Within RPBE//rev-vdW-DF2, the reaction Mo(PhMe)2* → Mo(cyclo[C(CH2)CHCHCHCHCH])(PhMe)* + H* on Mo(110) precovered with 9.1 H per nm² (1.75 nm² surface supercell) (remark: the reactant is unbound in this method, so this means little) is found to have an activation energy (Ea) relative to the adsorbed reactant state of 0.30 eV.

Within r²SCAN+rVV10//rev-vdW-DF2, the HCOOH* → HCO* + OH* elementary step on iridium (111) with 3.1 acac ligands per square nanometre (1.61 nm² cell, acac: acetylacetonate) (remark: the same calculation in rev-vdW-DF2 missed its lab check on clean surfaces' barriers; the layer rearranges into a lower form than its reference; the layer has a lower arrangement that the search missed; counts from the reactant's rearranged layer; the top may be too high, as its layer is in a higher form than the reactant's; the search may have missed a lower arrangement of the layer) is found to have an activation energy (Ea) relative to the adsorbed reactant state of 0.55 eV.